{"compound": "ordered K₀.₅Li₀.₅TaO₃", "space_group": "R3, rhombohedral", "system": "+2.4% biaxial strain in the (0001) plane", "method": "DFT-PBE", "calculated band gap Eg [eV]": 2.7}
{"compound": "NbP", "space_group": "P6₃/mmc, hexagonal", "system": "started as wurtzite", "method": "DFT-r2SCAN", "density of states within about 0.2 eV of the Fermi energy [states/eV per atom]": 0.485}